Simulation summary

With r2SCAN on r2SCAN+rVV10 geometries, we obtain for an N atom (in C6H18N3Ta; bonded to 2 C and Ta; N-C 1.44 to 1.45 Å, N-Ta 2.04 Å) of the adsorbed product of the step O-H* + O-Ta(NMe2)4* → (O)2Ta(NMe2)3* + HNMe2 (earlier: Ta(NMe2)5 binds at O-H and loses NMe2 as HNMe2) on hydroxylated hexagonal La2O3(0001) surface at a coverage of 10.0 OH nm⁻² (coverage 0.83 per nm²) (remark: one of several forms of this termination; the surface is metastable, as it has a lower form; the product may have lower forms; a little less sure, as it converged slowly) a net Bader charge of the core-ionized nitrogen atom, core-hole charge included of -1.20 e and a ΔN_Bader of the adsorbate (core-hole state minus ground state, overestimates charge transfer) of 0.22.
With harmonic transition-state theory on RPBE//rev-vdW-DF2, we obtain for the RhH(CO)4* fragmentation step giving RhH(CO)3* + CO* on an Rh(111) slab (remark: a ligand is bound by another atom than usual; the barrier may be far too high, as the path may not begin at the reactant's lowest pose; it probably has a faster way to split) a log₁₀(k_−1/s⁻¹), reverse step, per site with θ = 1 for each reacting adsorbate, T = 300 °C of 1.6.
Calculations on the ligand transfer O* + COCl2 → O-COCl* + Cl*, which hands Cl to a top Si atom (originally bonded to 4 O) on amorphous SiO2 with 1.4 free OH groups per square nanometre (1.45 nm² cell) with r2SCAN+rVV10 (remark: one patch of a glass that a learned potential made; the site is in a strained three-membered ring; the surface is metastable, as it has a lower form) yield a r(Cl-Si) at the TS, bond formed of 2.64 Å, a r(C-O) at the TS, bond formed of 1.50 Å, a C-Cl separation at the saddle point (bond broken in the reaction) of 2.21 Å and a lower bound on the imaginary frequency of the first-order saddle point of 154 1/cm.
Calculations on cyclo[C(O)CCHCHCHCH]* → cyclo[CCCHCHCHCH]* + O* on Ir(100) with rev-vdW-DF2 (remark: not checked against measurements) yield a reaction energy for separately adsorbed reactants and products of -0.44 eV.
Calculations on a F interstitial (F(i)) in divanadium nitride (V2N) (space group #162) (most stable site, F next to 6 V and 8 N, F taken from HF with release of H2) with RPBE on rescaled r2SCAN geometries (remark: not checked against measurements) yield an energy of solution ΔE_sol (ZPE not included) of 2.82 eV and a ΔE_sol (with r2SCAN ZPE correction) of 2.77 eV.
Calculations on a substitutional Ti impurity at the Si site adjacent to a substitutional Mg impurity at the Si site (TiSi–MgSi) in 4H-carborundum (on the hexagonal site of Si and the quasi-cubic site of Si, net spin 3 μB at charge +1 and 2 μB at charge 0) with DD-r2SCAN (remark: the spin is unsure; the pair isn't bound at some charges; such values missed their lab check) yield a vertical emission energy for recombination of a conduction band electron with the defect in charge state +1 of 2.89 eV, a vertical photoionisation energy for electron release from charge state 0 of 3.50 eV and a Franck-Condon photoionization energy for hole release from charge +1 of 0.62 eV.
With DD-RSH-CAM, we obtain for a substitutional Li impurity at the Al site (LiAl) in InAl3As4 (space group #215) (an ordered alloy) (remark: may be too deep; not converged with the cell's size) a photoluminescence linewidth at room temperature for recombination of a conduction-band electron with the defect in charge state -1 of 0.31 eV.
With r2SCAN, we obtain for one bromine atom introduced into the amorphous W2N structure (mean over cells) (remark: not checked against measurements; a site's energy may be too low, if the glass itself settled; the glass itself settled at a saddle, which makes this unsure; a most stable site has a host atom moved to another place, and a lower one may have been missed; an unconverged hop may be higher; leaves out a cell with no converged saddle; a learned potential made the glass) a zero-point vibrational correction to Ea for diffusion of 0.01 eV.